Simulation summary

formula; case; theory; remark; result
silicon germanium oxide glass (Ge/(Si+Ge) = 0.35); -; r2SCAN+rVV10; a learned potential made the glass; "mean Born effective charge of germanium 3.21 e; mean Born effective charge of oxygen -1.62 e; mean Born effective charge of silicon 3.24 e"
amorphous TeO2; O vacancy; HSE; "this method missed its lab check; a learned potential made the glass"; "spread (1σ) across sites of the vertical defect level above E_v for charge +1 to +2 0.65 eV; spread (1σ) across sites of the vertical defect level above E_v for charge +1 to 0 0.55 eV; spread (1σ) across sites of the vertical defect level above E_v for charge 0 to +1 0.19 eV; spread (1σ) across sites of the vertical defect level above E_v for charge -1 to 0 0.46 eV; spread (1σ) across sites of the vertical defect level above E_v for charge -1 to -2 0.45 eV; spread (1σ) across sites of the vertical defect level above E_v for charge -2 to -1 0.32 eV"
amorphous Al2O3; In on Al's site, mean over sites; HSE; "this method failed its lab check; a learned potential made the glass"; "acceptor ionization energy (-/0) 5.19 eV; (-/0) defect level below the bottom of the conduction band 0.27 eV; (2-/-) defect level above the top of the valence band 4.02 eV; (2-/-) defect level below the bottom of the conduction band 1.44 eV; (2-/0) defect level above the top of the valence band 4.61 eV; (2-/0) defect level below the bottom of the conduction band 0.86 eV"
amorphous Al55B26Si19 oxynitride with 5% N; -; r2SCAN+rVV10; a learned potential made the glass; "harmonic heat capacity at 500 K 1.05 kJ/(kg K); harmonic heat capacity at 600 K 1.12 kJ/(kg K)"
amorphous Si64H36 at 1.839 g/cm³; -; r²SCAN; a learned potential made the glass; ε(0) 9.117
YAlSiOx glass (Y:Al:Si = 42:32:26); -; HSE; a learned potential made the glass; computed electronic gap counting tail states 5.400 eV
LaHfOx glass (La:Hf = 58:42); -; r2SCAN+rVV10; "a learned potential made the glass; this method failed its lab check; its conductivities tend to be low"; "harmonic Allen-Feldman heat conductivity at 300 K 0.742 W m-1 K-1; thermal diffusivity a (T = 300 K) 0.332 mm²/s"
B₂O₃-BaO-Al₂O₃ glass (20 mol% BaO and 9 mol% Al₂O₃, balance B₂O₃); -; r2SCAN+rVV10; a learned potential made the glass; "harmonic heat capacity at 100 K 0.282 kJ/(kg K); harmonic heat capacity at 150 K 0.396 kJ/(kg K); harmonic heat capacity at 200 K 0.498 kJ/(kg K); harmonic heat capacity at 250 K 0.590 kJ/(kg K); harmonic heat capacity at 300 K 0.671 kJ/(kg K); harmonic heat capacity at 400 K 0.803 kJ/(kg K)"